Calculated properties

Formula & Functional & Result \\
\hline
cyclo[CCCH$_{2}$CH$_{2}$CCCH$_{2}$CH]* + O* → cyclo[CCCH$_{2}$CH$_{2}$CCCHCH]* + OH* on Ru(0001) & rev-vdW-DF2 & d(C–H) at the transition state for the bond being cleaved 1.49 Å; d$_{TS}$(H-O), forming bond 1.17 Å; modulus of the imaginary harmonic frequency of the transition structure on a rigid slab 1414 1/cm; net Bader charge of the adsorbate at the transition state -1.71 e; zero-point energy correction to the forward activation energy -0.19 eV \\
the reaction cyclo[CH2CH2CH2CH2CH2]* → cyclo[CH2CH2CH2CH2CH]* + H* on Mo(110) & rev-vdW-DF2 & d(C–H) at the transition state for the bond being cleaved 1.54 Å; modulus of the imaginary harmonic frequency of the transition structure on a rigid slab 811 1/cm; net Bader charge of the adsorbate at the transition state -0.39 e; zero-point energy correction to the forward activation energy -0.17 eV \\